Calculated properties

r2SCAN run on rhombohedral lanthanum aluminium oxide [R-3c], nearest-neighbor Ca_La–Hf_Al pair, charge 0, atom: Ca with 12 O at 2.45 to 3.06 Å and 1 Al at 3.11 Å, part of the defect finished: Ca Bader charge q (ground state) = 1.61 e
DD-r2SCAN run on wurtzite aluminium nitride [P63mc], nearest-neighbor v_Al–v_N pair, net magnetization 1 μB (q = +1), 0 μB (q = 0), metastable geometry for q = 0 (remark: such values missed their lab check) finished: Franck–Condon energy EFC in final charge state +1, from the ground-state geometry of initial charge state 0 = 0.81 eV, HR factor, q = +1, starting at the q = 0 geometry = 12, effective mode energy in charge state +1, one-dimensional +1/0 configuration coordinate = 58 meV, Franck–Condon energy EFC in final charge state 0, from the ground-state geometry of initial charge state +1 = 0.87 eV, HR factor, q = 0, starting at the q = +1 geometry = 13, effective mode energy in charge state 0, one-dimensional +1/0 configuration coordinate = 62 meV
PBEsol on HSE06 geometries run on zinc-blende gallium monoarsenide, W_Ga center, charge 0, spin 1/2, about D2d symmetry, nucleus: Ga with 4 As at 2.45 to 2.47 Å, 4.02 Å from the atom with the most spin, mean of 4 alike (remark: the ground state is unsure; the isotropic part lacks core polarization) finished: ⁶⁹Ga isotropic hyperfine coupling = 157 MHz, anisotropic part (A∥ − a_iso)/2 of the ⁶⁹Ga hyperfine interaction = 6.40 MHz
DD-r2SCAN run on ceria (CeO2) [Fm-3m], Sc on Ce's site, net spin 3 μB at charge +2 and 2 μB at charge +1 (remark: the same atoms are lower as another defect; from an extrapolated curve; such barriers missed their lab check, and real ones can be far lower) finished: classical electron trapping barrier from configuration-coordinate potential energy curves, defect charge +2 before capture = 0.51 eV, Marcus barrier height for electron trapping at the defect with charge +2 = 0.69 eV, classical thermal barrier for hole capture from the 1D configuration-coordinate model, starting charge state +1 = 0.01 eV, activation barrier for capture of a hole at charge +1, Marcus model = 0.04 eV
rev-vdW-DF2 run on solid La(C9H15O2)3(phen) (C9H15O2 has SMILES CC(C)C(=O)C=C([O-])C(C)C), molecular crystal, SG P21/c, 4 f.u./primitive cell, hypothetical packing modeled on the Dy analog finished: volumetric mass density = 1.326 g/cm³, unit-cell length along the unique axis = 24.538 Å
RPBE//rev-vdW-DF2 run on H2* dissociation to 2 H* on tetragonal-phase WSi2(112) (Si-terminated, 8.0 Cl/nm² precoverage), in-plane cell area 1.24 nm² (remark: not checked against measurements; the surface itself rearranges; the layer rearranges into a lower form than its reference; the layer has a lower arrangement that the search missed; may include a further rebuilding of the surface; the products may have a lower form, or attract) finished: ΔE_rxn (species adsorbed separately) = 0.44 eV
HISS run on H interstitial close to the Si(111)/Si3N4 interface, 1.3 Å into the amorphous Si3N4 from interface 2, bonded to 1 N at charge +1, bonded to 1 N at charge -1, Fermi level at the VBM of Si, against H2 molecules (remark: one site in one model; its rebonding leaves an atom further out short of a bond; the H stays a proton, with its electrons on the stack's own atoms; not converged with the cell's size; not checked against measurements) finished: E^f (q = -1) = 1.86 eV
HSE06 ΔSCF on r2SCAN+rVV10 geometries run on OH-terminated amorphous HfO2 (6.7 OH nm⁻²), surface Hf atom (bonded to 6 O, and to I of the adsorbate; 3.1 Å below the adsorbate-free surface's top heavy atom) beside intact adsorbed TiI4, adsorbate coverage of 0.84 per nm² (remark: its lab check passed, but had no case like this; one small patch, and a learned potential made the glass; its calibration, in a metal, may not carry over; less sure for a transition metal in a compound) finished: Hf 4f7/2 BE (vs. E_vac of the adsorbate-free surface, one-point calibration to experiment) = 20.89 eV
LAK on r2SCAN geometries run on amorphous multicomponent oxide with In, Ga and Zn cations in a mole ratio of 10:1:1, In atom (bonded to 6 O; to 5 O without the defect; 3.57 Å from the defect) at an O vacancy (charge 0; the missing O was bonded to 3 In; nearest metals In at 2.1 Å, In at 2.2 Å, In at 2.8 Å, In at 3.6 Å and In at 3.6 Å) (remark: such values missed their lab check, which had only other elements; a learned potential made the glass; it may ionize in a larger cell; includes a lasting rearrangement of the glass) finished: ¹¹⁵In C_Q = 218 MHz
rev-vdW-DF2 run on bare monoclinic ZrO2(-111), ordered monolayer of the thiol C11H22S (R-SH → RS* + H*, R = undec-10-enyl, H* on a surface anion), 4.51 molecules per nm², 2 per cell (remark: this kind of calculation missed its lab check; such changes were mostly too negative; protons moved, so the layer isn't quite the equation's product) finished: coating-induced work function change Δφ from the vacuum level shift under flat-band conditions = -0.35 eV
PBEsol run on orthorhombic antipolar Hf0.75Zr0.25O2 (space group No. 61, Pbca) containing lanthanum on 12.5% of its cation sites and charge-balancing oxygen vacancies on 3.12% of its O sites, fully relaxed Hf21Zr7La4O62 supercell, one special quasi-random structure (remark: not checked against measurements) finished: shortest pseudocubic lattice parameter = 5.065 Å, length of the middle pseudocubic axis = 5.143 Å, max(apc, bpc, cpc) = 5.277 Å
PBEsol run on amorphous SiO2 with 4.1 OH per nm², band of the bend of CH bonded to two C and Hf (mixed with the C-C stretch of CH bonded to two C and Hf; the 3rd highest in wavenumber of 6 such; 2 modes per cell) at the reacting site after the step O-H* + (O)2Hf(C5H5)(NMe2)* → (O)3Hf(C5H5)* + HNMe2 (earlier: HfCp(NMe2)3 binds at O-H and loses NMe2 as HNMe2, then the grafted group loses NMe2 as HNMe2 to another O-H), 1.5 nm² cell (remark: not checked against measurements; one small patch, and a learned potential made the glass; the product may have lower forms) finished: integrated IR absorption intensity per cell, polarised along the surface normal = 1.8 km/mol